First-principles data

When Ca1 Cu2 Sb2 Sr1 in P-3m1 (uniaxial strain ε = -1% along [0001]) is calculated with DFT (PBE) (remark: doubtful), the density of states within about 0.2 eV of the Fermi level is 0.060 states/eV per atom. When Ge5 Pb1 Sn2 in P3m1 is calculated with r2SCAN meta-GGA, the density of states within about 0.2 eV of the Fermi level is 0.211 states/eV per atom. When B2NP in R3m is calculated with DFT (PBE), the volume is 9 Å³ per atom. When C2 Pt1 Rb2 in P-3m1 is calculated with DFT (PBEsol) (remark: doubtful), the hole mass (harmonic mean over directions) is 0.489 m_e. When Mo1 N2 V1 in P-3m1 (P-3m1 ordered phase, 12% dissimilar pairs) is calculated with PET-MAD-S 1.6 (machine-learned potential), the volume is 9 Å³ per atom. We ran PBE+D3(BJ) on Mg1 O1 Te1 in R3 and found that its electron effective mass is 0.49 electron masses. When Ni2PI in Cm is calculated with r2SCAN meta-GGA, the density of states within about 0.2 eV of the Fermi level is 0.586 states/eV per atom. We ran rev-vdW-DF2 on Cl3 Cs1 Li2 in Cmcm and found that its calculated band gap is 5.4 eV. We ran DFT-LDA on CoFe in P-6m2 and found that its density of states within about 0.2 eV of the Fermi level is 1.702 states/eV per atom, its mean Fermi velocity is 2.598 10⁵ m/s, its shear modulus (Hill average) is 166.7 GPa, its Young's modulus (Hill average) is 428.1 GPa, its elastic constant C11 is 587.3 GPa and its elastic constant C12 is 209.0 GPa. When Al2 Hg1 Te4 in I-4 is calculated with DFT (PBE), the electron effective mass is 0.14 electron masses. We ran optB86b-vdW on a sheet of HfZrS4 (on the lattice of HfTiS4) and found that its ionization energy is 6.3 eV. When Co1 Ni2 Pd1 in F-43m is calculated with PET-OMat-S (machine-learned potential), the volume is 12 Å³ per atom.